Simulation summary

LAK on r²SCAN geometries gives a Zn atom (neighbours O at 1.95, 1.97 and 1.98 Å; nearest metal Zn at 2.69 Å; 1.92 Å from the defect) at an O vacancy (charge +1; the missing O was bonded to 2 In and 2 Zn; nearest metals Zn at 1.9 Å, In at 2.2 Å, In at 2.3 Å, Zn at 2.5 Å and Zn at 3.2 Å) in amorphous InGaZnO₄ generated with a cooling rate of 270 K/ps (remark: a learned potential made the glass; this form is never the stable one in HSE06) a s-channel spin population in the atom's projector augmented-wave sphere of 0.031 electrons, a p-projected spin density integrated over the atomic PAW sphere of 0.033 electrons and a d-orbital spin population in the atom's PAW sphere of 0.007 electrons. r2SCAN meta-GGA predicts that an O atom (neighbours Ga at 1.85 Å (which has 3 O), Zn at 1.96 Å (4 O), Zn at 2.02 Å (4 O); 2.94 Å from the defect) at an O vacancy (charge +1; the missing O was bonded to 1 Ga and 2 Zn; nearest metals Ga at 1.7 Å, Zn at 1.9 Å, Zn at 2.3 Å, Zn at 3.3 Å and Zn at 3.6 Å) in amorphous Ga-Zn mixed oxide with a molar Ga-to-Zn ratio of 1:5 (remark: a learned potential made the glass; the structure isn't a minimum in HSE06; this form is never the stable one in HSE06) has a s-channel spin population in the atom's projector augmented-wave sphere of 0.004 electrons and a p-projected spin density integrated over the atomic PAW sphere of 0.049 electrons.